Calculated properties

| formula | symmetry | system | functional | remark | result |
|---|---|---|---|---|---|
| intermediate in the aqueous cleavage of the Ge-O bond of Ge(OH)3-OH by OH⁻ | - | 3 further explicit waters, etchant at 1 mol/L, associative path; at this point: adduct | B3LYP-D4/C-PCM | - | r(Ge–O_leaving) 1.897 Å |
| MgCp2 adsorbed on hydroxylated α-Al2O3(0001), with 15.3 bridging OH per nm² | - | molecularly adsorbed at 0.73 per nm² | r2SCAN+rVV10 | partly dissociated, with a bond stretched by over 18% | slab deformation energy 1.12 eV; adsorbate strain energy (distortion/interaction analysis) 3.11 eV; E_int between the deformed adsorbate and surface -5.39 eV |
| substitutional Mg_Al in the a-Al2O3-based stack between TiN(001) electrodes, O excess 5.2 nm⁻² | - | at interface 1, 2.4 Å away from the last atomic plane of the electrode, bonded to 1×N and 5×O, 8.6×10¹³ cm⁻² | PBEsol | one site in one model | electrons donated by the defect to the electrode (Bader) -0.36; Bader charge of the Mg atom 1.73 e |
| tetragonal SrTiO3 | - | Os-on-Ti substitution (Os_Ti), charge +3, spin 1/2, about C1 symmetry, nucleus: O with 2 Ti at 1.89 to 2.02 Å and 4 Sr at 2.74 to 2.78 Å, 4.35 Å from the atom with the most spin | r2SCAN on HSE06 geometries | some of the distortion may be the host's own | ¹⁷O quadrupole coupling constant -0.77 MHz; local spin population from Voronoi analysis 0.008 electrons |
| amorphous In2O3 | - | O atom (bonded to 4 In; 2.66 Å from the defect) at an O vacancy (charge 0; the missing O was bonded to 4 In; nearest metals In at 2.0 Å, In at 2.2 Å, In at 2.5 Å, In at 2.5 Å and In at 3.4 Å) | r²SCAN | not checked against measurements; a learned potential made the glass; it may ionize in a larger cell; with the core hole its sign may differ | initial-state O 1s core-level binding energy shift relative to the O average in the defect-free film 0.17 eV; initial-state O 1s core-level shift (CLS) from the same atom's binding energy in the pristine structure 0.33 eV |
| ZrSiO4 | No. 141 | H–F complex (H_i–F_O), charge +1, spin 1/2, about C1 symmetry, nucleus: O with 1 Si at 1.62 Å and 2 Zr at 2.13 to 2.27 Å, 2.27 Å from the atom with the most spin | r2SCAN on HSE06 geometries | this charge is never the stable one | ¹⁷O quadrupole coupling constant -2.70 MHz; local spin population from Voronoi analysis 0.014 electrons |
| diffusion of the Si self-interstitial along the coincidence interface of B20 CoSi(001) with N-terminated TiN(111) | - | 6:15 lattice match, 0° rotation, strains of 1.5% and -2.4% in TiN | PBEsol | the same calculation in r2SCAN missed its lab check; an idealized interface; the defect's lowest form includes an antisite, and might come apart; a path might leave an antisite behind; not relaxed in its magnetic state; the interface was relaxed in a higher electronic state | activation energy for migration along [010] 2.02 eV; minimum migration barrier over directions, relative to the bulk value 0.43 eV; migration barrier in the easiest direction minus the bulk's, plus the segregation energy -5.23 eV |
| cluster of 4 Fe atoms on α-cristobalite SiO2(101) with 4.9 surface F per nm² | - | lowest-energy geometry found, no chemical reaction with the support | PBEsol | the same calculation in r2SCAN+rVV10 missed its lab check; rests on an intact structure that is metastable against reacting with the surface | per-atom dissociation energy of the supported cluster into isolated adatoms 2.71 eV; detachment energy of one atom to an isolated adatom 3.91 eV; energy per atom relative to the bulk metal 2.85 eV; energy released per atom on forming the adsorbed cluster from free gas-phase atoms (positive if exothermic) 2.80 eV; energy required to break up into separate 2- and 2-atom clusters on the surface 3.90 eV |
| gaseous BMe3(OMe2)⁺ | - | doublet, cation of: (dimethyl ether)trimethylboron | ωB97X-D3(BJ) | - | shortest B–C bond length (central atom to ligand) 1.573 Å; longest centre–ligand distance r_max(B–C) 2.146 Å; R_B–O 1.513 Å; smallest carbon–boron–carbon angle 99 degrees; maximum C-B-C angle 124 degrees; C-B-O bond angle (min.) 99 degrees |
| (10-10) surface of GaN with one NH2 group bound to each outermost gallium atom and one hydrogen atom to each outermost nitrogen atom | - | N atom (in H3N2; bonded to 2 H and N; accepting an H bond from N, donating an H bond to N) of the adsorbed product of the step NH2* + N2H4 → NHNH2* + NH3, surface coverage 1.01 nm⁻² | HSE06 ΔSCF on r2SCAN+rVV10 geometries | its lab check passed, but had no case like this; the product may have lower forms | N 1s core ionization energy (relative to the vacuum level of the surface with no adsorbate, calibrated using one experimental peak) 403.89 eV; N 1s binding energy shift relative to the substrate peak 2.70 eV |
| gallium arsenide GaAs | - | N–Ga complex (N_As–Ga_As), charge +1, spin 1/2, about C1 symmetry, nucleus: Ga with 3 As at 2.43 to 2.45 Å and 1 Ga at 2.56 Å, 2.56 Å from the atom with the most spin | HSE06 | - | local spin population from Voronoi analysis 0.203 electrons; atomic s spin population ρ_s (PAW sphere) 0.017 electrons; N_p↑ − N_p↓ in the atom's PAW sphere 0.154 electrons; d-orbital spin population in the atom's PAW sphere 0.013 electrons |
| tungsten nitride WN | No. 221 | lanthanum impurity atoms dissolved, chemical potentials bounded by the elemental phases or spontaneous vacancy formation, competing compounds not considered | r²SCAN | not checked against measurements; a lower resting form isn't counted; this route is in doubt | activation energy for interstitial diffusion at equilibrium under W-rich conditions, referenced to the most stable site 5.78 eV; activation energy for interstitial diffusion at equilibrium under N-rich conditions, referenced to the most stable site 6.27 eV |
| HCOOH(a) → CHOH(a) + O(a) on Ru(0001) precovered with 2.9 trimethylenemethane/nm² | - | 1.02 nm² cell, tmm: trimethylenemethane | harmonic transition-state theory on r2SCAN+rVV10//rev-vdW-DF2 | the same calculation in rev-vdW-DF2 missed its lab check on clean surfaces' barriers; the barrier may be too high, as the path starts above the reactants' lowest state | log10(k_1/s⁻¹), forward step, T = 200 °C -0.2; log10(k_1/s⁻¹), forward step, T = 300 °C 2.2; log10(k_1/s⁻¹), forward step, T = 400 °C 3.9; log10 of the unblocked reaction probability per gas-surface encounter at 300 °C (no blocking by the layer) -8.1 |
| Cu | Fm-3m | Co-Mn pair (Co on Cu's site and Mn on Cu's site), 108-site supercell, 3.57 Å apart, on lattice sites 3.57 Å apart, sharing 4 host neighbours, parallel moments | PBEsol on rescaled r2SCAN geometries | the same calculation in r2SCAN missed its lab check on indium's pairs in Cu and Ag | binding energy of the complex (positive if association is favoured) 0.033 eV |
| monoclinic Ga2O3 | - | Mo-on-Ga substitution (Mo_Ga), charge +2, spin 1/2, on the Ga site with 6 O at a mean 2.00 Å, about Cs symmetry, nucleus: Mo with 6 O at 1.90 to 2.09 Å, part of the defect and with the most spin | HSE06 | - | local spin population from Voronoi analysis 0.817 electrons; atomic s spin population ρ_s (PAW sphere) 0.004 electrons; d-orbital spin population in the atom's PAW sphere 0.767 electrons; N_f↑ − N_f↓ in the atom's PAW sphere 0.001 electrons |
| H interstitial near the interface of a-Al2O3 and the (-201) face of β-phase Ga2O3 | - | 5.0 Å into the β-Ga2O3 from interface 2, bonded to 1 O at charge +1, bonded to 2 Ga at charge -1 | HISS | one site in one model; the same calculation in HSE06 missed its lab check | thermodynamic transition level ε(+1/-1) relative to the β-Ga2O3 VBM 4.97 eV |